Calculations on a Zn atom (in C2H5Zn; bonded to C, and to 2 O of the surface) of the adsorbed product of the step O-H* + ZnEt2 → O-ZnEt* + C2H6 on hydroxylated m-HfO₂(1̄11) slab with 2.3 singly coordinated and 2.3 bridge-bonded OH groups per nm² of surface (surface coverage 0.76 nm⁻²) with r²SCAN on r²SCAN+rVV10 geometries (remark: the product may have lower forms) yield a ground-state QTAIM charge of Zn of 1.01 e, an atoms-in-molecules (AIM) charge on Zn with the core vacancy present and its charge counted of 1.58 e and a Bader electrons gained by the adsorbate upon core-hole creation (overestimates the charge transfer) of 0.23.

Calculations on gaseous MoCl4(NCMe)2⁺ (doublet, cation of: bis(acetonitrile)tetrachloromolybdenum) with ωB97X-D3(BJ) yield a shortest distance from the central molybdenum atom to a ligand chlorine atom of 2.211 Å, a longest center-to-ligand Mo–Cl distance of 2.230 Å, a r(Mo-N) (center to ligand) of 2.225 Å, a Cl-Mo-Cl bond angle (min.) of 94 °, a maximum Cl-Mo-Cl angle of 154 ° and a minimum bond angle θ(Cl–Mo–N) of 81 °.

Calculations on a BaTiO₃(001) thin-film capacitor (polar tetragonal P4mm phase) with O-terminated RuO₂(110) electrodes at zero bias (short circuit) (11 cation planes thick, ending in BaO, rutile RuO2 strained to fit the film, single domain, at the interface that the polarization points away from) with r²SCAN+rVV10 (remark: not checked against measurements; an interface reacted) yield a surface density of contacts between the film's O and the electrode's Ru of 3.8 per nm², a shortest contact distance between film O and electrode Ru atoms of 1.88 Å, a mean contact distance d(O_film–Ru_electrode) of 1.91 Å, a surface density of contacts between the film's Ba and the electrode's O of 12.7 per nm², a shortest contact distance between film Ba and electrode O atoms of 2.53 Å and a mean contact distance d(Ba_film–O_electrode) of 2.82 Å.

Calculations on a substrate-free ZrO₂ film 8 cation layers thick, cut parallel to the (011) plane of the monoclinic P21/c crystal (clean film held at -1.5% biaxial lattice strain) with r²SCAN+rVV10 (remark: not checked against measurements) yield a ⟨d_bond⟩ in cation layer 1 from the surface (both faces averaged) of 2.075 Å, a ⟨d_bond⟩ in cation layer 2 from the surface (both faces averaged) of 2.120 Å, a ⟨d_bond⟩ in cation layer 3 from the surface (both faces averaged) of 2.140 Å and a ⟨d_bond⟩ in cation layer 4 from the surface (both faces averaged) of 2.137 Å.

With r²SCAN+rVV10, we obtain for wurtzite GaN with La on 16.7% of the cation sites ((0001) film at +2% biaxial strain, one quasi-random Ga40La8N48 cell, single domain) (remark: not checked against measurements) a stiffness matrix element C11 of 239 GPa, a stiffness matrix element C12 of 105 GPa, a stiffness matrix element C13 of 94 GPa, a stiffness matrix element C33 of 270 GPa and a stiffness matrix element C44 of 70 GPa.

With rev-vdW-DF2, we obtain for the reaction NH3* + I* → NH2* + HI* on Al/Ni-terminated NiAl(110) (remark: this method missed its lab check) an activation barrier from reactants adsorbed at infinite separation of 1.97 eV.

Calculations on the reaction Al(CH3CH(CH2)CH3)3Cl* → Al(CH3CH(CH2)CH3)2Cl* + CH3CH(CH2)CH3* on Al-terminated θ-CuAl2(001) with harmonic transition-state theory on r²SCAN+rVV10//rev-vdW-DF2 (remark: the same calculation in rev-vdW-DF2 missed its lab check on barriers; only an estimate, as no saddle converged) yield a log10(k_f/s⁻¹) at 200 °C of 8.2, a log10(k_f/s⁻¹) at 300 °C of 9.2, a log10(k_f/s⁻¹) at 400 °C of 9.9 and a log10 of the reverse rate constant in s⁻¹ at 300 °C, per site at unit coverages of 4.6.

With HSE06 on r²SCAN geometries, we obtain for gallium oxide [C2/m] (β-Ga2O3 type, a > c > b, monoclinic angle 104°, [010] tension, other stress components relaxed) (remark: the same calculation in r2SCAN missed its lab check; in r2SCAN an instability sets in before the peak) an ideal strength in tension, estimated at the strain where the r2SCAN stress peaks of 24.6 GPa.

With rev-vdW-DF2, we obtain for the reaction B2* → 2 B* on Si-terminated PtSi(011) (axes b < a < c) (remark: the saddle has no imaginary mode on a rigid slab; the barrier may be too low, as DFT didn't follow the whole path) a length of the breaking B-B bond at the TS of 2.40 Å, a net atomic Bader charges summed over the adsorbate in the transition state of -1.14 e and a change in forward activation energy on including zero-point energy of -0.02 eV.

Calculations on ZB GaN containing 16.7% scandium (cation basis) (stress-free, Ga₄₀Sc₈N₄₈ SQS supercell, one configuration) with DFT (LDA) yield an a-axis lattice parameter of 4.515 Å.

Calculations on interstitial Li in HfZrO4 [P-1] (an ordered alloy) with r²SCAN with HSE06 band edges (remark: a lower state may be missing; a further charge may be stable) yield a q_max (stable charge states) of 1 e and a minimum stable charge state of 0.00 e.

Calculations on a Ga atom (bonded to 5 O; 2.71 Å from the defect) at interstitial H (charge +1; as a hydroxyl; nearest metals Ga at 2.5 Å, Ga at 2.5 Å, In at 2.6 Å, Ga at 2.7 Å and In at 3.1 Å) in amorphous In-Ga-Zn-O (In:Ga:Zn = 2:2:1) with LAK on r²SCAN geometries (remark: such values missed their lab check; a learned potential made the glass) yield a C_Q(⁷¹Ga) of 14.1 MHz.

With r²SCAN on r²SCAN+rVV10 geometries, we obtain for intact adsorbed AlMe3 on adsorbate-free Cu(111) (surface coverage 1.14 nm⁻²) a post-adsorption work function φ of 4.50 eV.

With transition-state theory on r²SCAN+rVV10, we obtain for one H2O molecule in amorphous HfAl2O5 (at one cell's bottleneck, centred 1.72 Å from the nearest atom of the undisturbed glass, closest contact H to O 1.45 Å) (remark: not checked against measurements; a learned potential made the glass; bonds of the glass change; may hold only below about 10^-1 Pa; for the intact gas, which may also react with the glass; the gas reacts beyond the saddle; uncertain by an order of magnitude or more; a real film may be far more permeable) a log10(P in mol/m/s/Pa) for the given cell, dilute-gas regime, 25 °C of -50.4.

Calculations on BF₃ adsorbed on silanol-terminated α-quartz SiO₂(0001), 9.7 geminal Si–OH nm⁻² (molecular adsorbate, areal density 0.70 nm⁻²) with rev-vdW-DF2//r²SCAN+rVV10 (remark: the same calculation in r2SCAN+rVV10 missed its lab check) yield an E_slab+ads − E_slab − E_ads,free of -0.50 eV.

With RPBE, we obtain for molybdenum [Im3̄m] (under (112)[1̄1̄1] shear, all other stress components relaxed) a shear component of the Cauchy stress at an imposed shear strain of 1.4% of 1.75 GPa, a shear component of the Cauchy stress at an imposed shear strain of 3.5% of 4.38 GPa, a shear component of the Cauchy stress at an imposed shear strain of 7% of 8.37 GPa, a shear component of the Cauchy stress at an imposed shear strain of 10.5% of 11.8 GPa, a shear component of the Cauchy stress at an imposed shear strain of 14% of 14.0 GPa and a shear component of the Cauchy stress at an imposed shear strain of 17.5% of 14.8 GPa.

Calculations on B2H6 adsorbed on Si(100)-(2×1), with one H on each dimer atom (1.18 nm² cell) with HSE06-D3(BJ)//r²SCAN+rVV10 (remark: not checked against measurements) yield a molecular adsorption energy (negative if bound) of -0.26 eV.

With DD-PBE0, we obtain for O-site F in amorphous In-Ga mixed oxide ([In]:[Ga] = 1:5) (at the oxygen site bound to gallium at 1.87 and 1.89 Å and to indium at 2.13 Å before defect formation) (remark: a learned potential made the glass; not checked against measurements; one site in one model) a (1+/1−) defect level below the bottom of the conduction band of 0.02 eV.

With HISS + one-dimensional multiphonon theory with HSE06 coupling, we obtain for a vacant As site in zinc-blende gallium arsenide (overall spin moment 0 μB when the defect charge is +1, 1 μB when it is 0) (remark: one charge is never the lowest (negative U); from an extrapolated curve; such values missed their lab check badly, and real capture can be far faster) a direct NMP electron capture cross section, 300 K, charge state +1 of 1.2e-14 cm² and a hole-capture cross section of the 0 charge state at 300 K, direct multiphonon process of 1.3e-23 cm².

With HISS, we obtain for Fe on a lattice site in cubic diamond (carbon) (overall spin moment 0 μB when the defect charge is 0, 1 μB when it is -1) (remark: such values missed their lab check) an emission FWHM at 0 K for electron capture in charge state 0 of 0.27 eV and a spectral width of the emission at T = 0 K (h⁺ capture, initial q = -1) of 0.31 eV.

Calculations on Mg_Zn substitutional defect at the 180° DW on (112̄0) in wz-ZnO (armchair IDB, q = 0, 1 defect per 116 Å² of wall, rigid planar wall motion) with LDA on r²SCAN+rVV10 geometries (remark: not checked against measurements) yield an activation energy of the single wall step that crosses the defect, taken in the easier direction of 1.041 eV, an E_a for the wall step through the defect, harder direction of 1.041 eV, a highest overall energy barrier for domain-wall motion past the defect in the easier direction of 1.052 eV, an overall activation energy for the domain wall to cross the defect, harder direction of 1.052 eV and a domain-wall propagation barrier in the absence of the defect, at equal wall area of 1.039 eV.

Calculations on a Si atom (bonded to H and 3 Cl, and to Ir of the surface) of intact adsorbed SiHCl3 on adsorbate-free Ir(111) (surface coverage 0.98 nm⁻²) with PBEsol ΔSCF on r²SCAN+rVV10 geometries (remark: its lab check passed, but had no case like this; partly dissociated, with a bond stretched by over 18%; at best metastable, as a reacted form is lower) yield a Si 2p3/2 binding energy (referenced to the Fermi level, calibrated to one measured line) of 100.93 eV.

With CCSD(T)//ωB97X-D3(BJ), we obtain for gaseous IrHCl3 (name: trichlorohydridoiridium) (remark: not checked against measurements) an IE_v of 9.45 eV, an adiabatic ionization energy of 9.12 eV, a vertical electron affinity of 3.16 eV, an adiabatic electron affinity E_ea of 3.53 eV and a vertical detachment energy (VDE) of the anion of 3.74 eV.

With r²SCAN + transition-state theory, we obtain for interstitial H in a non-crystalline In-Ga-Zn mixed oxide (In:Ga:Zn = 4:2:3 by moles of metal) (number of atoms: 168, sample index: 6) (remark: a learned potential made the glass; the activation energy is too high, to judge by measurements) a log10 of the defect diffusion coefficient in cm²/s for charge state +1 at 100 °C of -17.6, a log10 of the defect diffusion coefficient in cm²/s for charge state +1 at 200 °C of -14.0, a log10 of the defect diffusion coefficient in cm²/s for charge state +1 at 300 °C of -11.8 and a log10 of the defect diffusion coefficient in cm²/s for charge state +1 at 400 °C of -10.2.

Calculations on H2O adsorbed on a full inhibitor layer of aniline (bound by aniline + OH* → C6H6N* + H2O; 3.9 per nm²) on amorphous Ta₂O₅ surface with an OH density of 4.7 nm⁻² (10 Pa gas pressure, 1.27 nm² cell) with transition-state theory on HSE06-D3(BJ)//r²SCAN+rVV10 (remark: r2SCAN+rVV10 missed its lab check on layers' densities and losses; one patch of a glass that a learned potential made; the slab has a lower form) yield a log10 of the equilibrium fractional coverage of the molecular (non-dissociated) precursor state at 250 °C, ignoring its reactions of -4.9.

Calculations on Rh(CH₂CHCH₂)₃ on the (111) surface of rhodium precovered with 5.7 NH species per nm² (periodic surface cell of 1.57 square nanometres) with rev-vdW-DF2 (remark: this method missed its lab check on clean surfaces) yield a chemisorption or physisorption energy (negative if bound) of -0.73 eV.

With DFT-r2SCAN, we obtain for the O atom (of those within 4 Å) whose 1s level changes most at an O vacancy (charge +2) in amorphous oxide of Ga and Zn in the atomic ratio 1:1 (remark: such values missed their lab check; a learned potential made the glass; some sites include a lasting rearrangement of the glass) an absolute value of C_Q(¹⁷O), averaged over 8 sites of 4.75 MHz, a 8-site minimum of the magnitude of C_Q = eQV_zz/h for O-17 of 1.78 MHz, a maximum magnitude of the ¹⁷O quadrupolar coupling constant C_Q over 8 sites of 6.68 MHz and a standard deviation (1σ) of the magnitude of the ¹⁷O quadrupolar coupling constant C_Q over 8 sites of 1.88 MHz.

With DD-PBE0, we obtain for nitrogen incorporated in place of oxygen in a low-density amorphous InGaZnO₄ network (mass density 4.75 g/cm³) (averaged across sites) (remark: a learned potential made the glass; not checked against measurements, and a related check on crystals missed) a (1+/1−) defect level below the bottom of the conduction band of 1.60 eV and a (1+/1−) defect level above the top of the valence band of 2.55 eV.

With CCSD(T)//ωB97X-D3(BJ), we obtain for the gas-phase ion-pair formation e⁻ + RuMeF2 → RuF2⁻ + CH3⁺ + e⁻ (remark: not checked against measurements) a thermochemical threshold E_th(0 K) of 9.79 eV.

Calculations on the gas-phase dissociation CoOI2⁺ (rearranged) → CoI2 + O⁺ with ωB97M-V//ωB97X-D3(BJ) (remark: not checked against measurements) yield a reaction energy for dissociation at 0 K of 7.21 eV.

With B2GP-PLYP-D3(BJ)//ωB97X-D3(BJ), we obtain for the dissociative attachment process e + MoOClBr → Br + MoOCl⁻ in the gas phase (remark: not checked against measurements; a ground state's spin is unsure) a thermochemical threshold E_th(0 K) of 2.43 eV.

With harmonic transition-state theory on optB88-vdW//rev-vdW-DF2, we obtain for the reaction RuCp2* → Ru(Cp)* + (Cp)* on Ru(0001) precovered with 5.0 O per nm² (periodic surface cell of 1.59 square nanometres) (remark: the same calculation in rev-vdW-DF2 missed its lab check on clean surfaces' barriers; DFT didn't follow the whole path; may be too fast, as any rise to the separated fragments isn't counted) a log10(k_f/s⁻¹) at 200 °C of -2.5, a log10(k_f/s⁻¹) at 300 °C of 0.0, a log10(k_f/s⁻¹) at 400 °C of 1.8 and a log₁₀ of the reaction probability per gas-surface collision at 300 °C, without blocking by the layer of -6.9.